{"compound": "indium gallium zinc oxide", "space_group": "No. 10", "system": "O interstitial paired with Ga-site Si, Ga and Zn ordered in rows, charge 0, spin 1/2, about C1 symmetry, nucleus: O with 2 Ga at 1.82 to 2.11 Å and 2 Zn at 1.98 to 2.00 Å, 2.53 Å from the atom with the most spin", "method": "HSE06", "remark": "this charge is never the stable one", "l = 1 component of the spin population in the atom's PAW sphere [electrons]": 0.016}
{"compound": "chlorine transfer from adsorbed SiBrCl3 to the Si-terminated TiSi(210) surface (b < c < a setting) to form adsorbed SiBrCl2", "method": "harmonic transition-state theory on r²SCAN+rVV10//rev-vdW-DF2", "remark": "the same calculation in rev-vdW-DF2 missed its lab check on barriers", "log10 of the forward rate constant in s⁻¹ at 200 °C": 7.6, "log10 of the forward rate constant in s⁻¹ at 300 °C": 8.4, "log10 of the forward rate constant in s⁻¹ at 400 °C": 9.0, "log10 of the reverse rate coefficient in s⁻¹ per surface site at 300 °C, for unit coverages of the reacting species": -6.2, "log10 of the reactive sticking coefficient at 300 °C": -2.6}
{"compound": "vacuum-separated HfO2 (101) slab containing 8 cation planes and constructed from the non-centrosymmetric orthorhombic structure (space group Pca2_1)", "system": "uncapped clean surfaces, c-axis polar", "method": "r²SCAN on r²SCAN+rVV10 geometries", "remark": "not checked against measurements", "relative energy of the parent bulk polymorph, referenced to bulk monoclinic P21/c [meV per cation]": 61.7}
{"compound": "Cl/Si(100)-(2×1) (1 ML, one Cl per dimer atom)", "system": "F atom (bonded to Hf; F-Hf 1.96 Å) of intact adsorbed HfF4, at a coverage of 0.85/nm²", "method": "PBEsol ΔSCF on r²SCAN+rVV10 geometries", "remark": "its lab check passed, but had no case like this; at best metastable, as a reacted form is lower", "EB(F 1s) (adsorbate-free surface E_vac = 0, calibrated to one experimental line) [eV]": 690.01}